First-principles data

Calculations on WBiO4 (Pnc2) with r²SCAN (remark: doubtful: two programs disagree under PBEsol) yield an a-axis length of 6.200 Å and an average distance from each atom to its closest neighbor of 1.900 Å.
Calculations on In3Al2P5 (Imm2, orthorhombic) with GFN1-xTB (tight binding) yield a Debye temperature from elastic wave velocities of 321.4 K.
Calculations on Cd5ZnTe2S2Se2 (Cm, monoclinic) with HSE06 yield a mixing energy relative to Cd5ZnS4Se2 and Cd5ZnTe4Se2 in the Cm structure of 23.95 meV/atom.
Calculations on Li2O (P42/mnm) with PBEsol yield an a-axis length of 4.286 Å, a c-axis length of 3.061 Å, a crystallographic density Dx of 1.765 g cm⁻³, an average distance from each atom to its closest neighbor of 1.889 Å, a minimum distance from O to its nearest neighbors of 1.889 Å and a maximum first-shell bond length around oxygen of 1.909 Å. As measured, Li2O (Fm-3m) has a density of 2.01 g/cm³ (288 to 293 K).
Calculations on KHBr2 (R-3m, rhombohedral) (-3.6% uniaxial strain parallel to [1-100]) with r²SCAN yield a theoretical bandgap of 5.21 eV.
With EAM (force field), we obtain for W5Ag (Cmmm) (-1% biaxial strain in the (001) plane) a strain energy of 4.771 meV/atom and a half-trace of the in-plane stress tensor (compression negative) of -4.742 GPa.
With PBE0, we obtain for Cs2SrCl4 (I4/mmm) (on the lattice of Cs2CaCl4) a theoretical bandgap of 7.15 eV.
Calculations on PdNiP (P-62m, hexagonal) (lattice parameters set to FeNiP values) with PBEsol yield a softest optical mode frequency at q = 0 (negative if unstable) of 148.2 cm⁻¹.